DFT results

At the r2SCAN+rVV10 level, LiB2N2H11 (space group P21/c) shows an effective mass of holes in the c direction of 1.8 m0, a m_h* along b of 5.8 m0 and a hole effective mass along a* of 29 m0.

At the r²SCAN level, Cu2FO4P (space group C2/c) shows a hole effective mass at 21° from the c* axis of 8.8 m0, a m_h* along b of 32 m0 and a hole effective mass at 6° from [10−1] of 41 m0.

According to r2SCAN+rVV10, K2CdPuS4 (space group P2/m) has a m_h* along b of 0.36 m0 and an effective mass of holes in the a direction of 2.8 m0.

At the r2SCAN+rVV10 level, AgScTe2 (space group R-3m) shows a hole effective mass in the ab plane of 0.18 m0 and an effective mass of holes in the c direction of 0.74 m0.

According to r2SCAN+U, Ca4FeGa3O10 (space group P21/c) has a m_h* along b of 4.9 m0, a m* of holes at 2° from the a-axis of 12 m0 and a hole effective mass at 2° from the c* axis of 35 m0.

According to r2SCAN+rVV10, C15H21BrO2 (space group P21) has a m* of holes at 2° from the a-axis of 3.4 m0 and a m_h* along b of 5.8 m0.

According to r²SCAN, CaF8Mg2Zn (space group Cmmm) has a m_h* along b of 1.8 m0, an effective mass of holes in the a direction of 11 m0 and an effective mass of holes in the c direction of 14 m0.

According to r2SCAN+rVV10, K3Tb2DySe6 (space group C2/m) has a m_h* along b of 0.50 m0, an effective mass of holes in the a direction of 0.50 m0 and a hole effective mass perpendicular to the ab plane of 2.9 m0.

According to r2SCAN+rVV10, K2MgCdAs2 (space group P-4m2) has a hole effective mass in the ab plane of 0.40 m0 and an effective mass of holes in the c direction of 22 m0.

According to r2SCAN+U, F4FeSn (space group P21/c) has a m* of holes at 5° from the a-axis of 4.7 m0, a m_h* along b of 5.0 m0 and a hole effective mass at 5° from the c* axis of 9.0 m0.

At the r2SCAN+rVV10 level, Cl8Cs3PbTl3 (space group R-3m) shows a hole effective mass in the ab plane of 5.6 m0 and an effective mass of holes in the c direction of 8.2 m0.

According to r2SCAN+rVV10, C14H12Br2O2 (space group P-1) has a hole effective mass at 7° from the c axis of 3.1 m0, a m* of holes at 6° from the a-axis of 4.0 m0 and a hole effective mass at 7° from the normal to the ac plane of 19 m0.